| Crystal | Space group | System | Theory | Remark | Result |
|---|---|---|---|---|---|
| triclinic AgCl₆Li₂Mn | P1, no. 1 | substitutional Se impurity at the Cl site (site 5 of 6), 5.56% Se | MGGAC | doubtful: the run may have ended in a false, metastable or unconverged electronic or spin state | net spin magnetisation per cell 13.02 Bohr magnetons; largest single-site spin moment (m_max) 4.040 Bohr magnetons |
| monoclinic lithium cobalt phosphate | C2/c, no. 15 | neutral antisite P on the Li sublattice, 42-atom cell | GGA-PBEsol | - | net spin magnetisation per cell 16 Bohr magnetons; largest single-site spin moment (m_max) 2.497 Bohr magnetons |
| hexagonal potassium bismuthide | P6₃/mmc, no. 194 | substitutional Te impurity at the Bi site, 1 in 6 | GGA-PBEsol | doubtful | net spin magnetisation per cell 0.249 Bohr magnetons; largest single-site spin moment (m_max) 0.007 Bohr magnetons |
| tetragonal AuGaSe₂ | P4₂/m, no. 84 | neutral vacant Ga site, 32-atom cell | r2SCAN+D3(BJ) | - | net spin magnetisation per cell 1 Bohr magnetons; largest single-site spin moment (m_max) 0.204 Bohr magnetons |
| monoclinic silica | Cc, no. 9 | substitutional Ga impurity at the Si site (site 2 of 2), 1 in 16 | GGA-PBEsol | - | net spin magnetisation per cell 1 Bohr magnetons; largest single-site spin moment (m_max) 0.148 Bohr magnetons |
| orthorhombic MgO₃V | Cmcm, no. 63 | substitutional Pd impurity at the Mg site, 1 in 6 | GGA-PBEsol | - | net spin magnetisation per cell 4 Bohr magnetons; largest single-site spin moment (m_max) 0.617 Bohr magnetons |
| alpha-Cu3V2O8 | P-1 | Cr substituting for Cu (4-fold site), 1 in 6 | vdW-DF-C09 | doubtful: the moment doesn't fit the electron count, so bands are partly filled on this k-mesh | net spin magnetisation per cell 4.411 Bohr magnetons; largest single-site spin moment (m_max) 3.192 Bohr magnetons |
| hexagonal lithium peroxide | - | substitutional W impurity at the Li site (site 2 of 2), 1 in 16 | r2SCAN+SOC | - | net spin magnetisation per cell 0.979 Bohr magnetons; largest single-site spin moment (m_max) 0.235 Bohr magnetons; max. abs. orbital moment on a single atom 0.025 Bohr magnetons |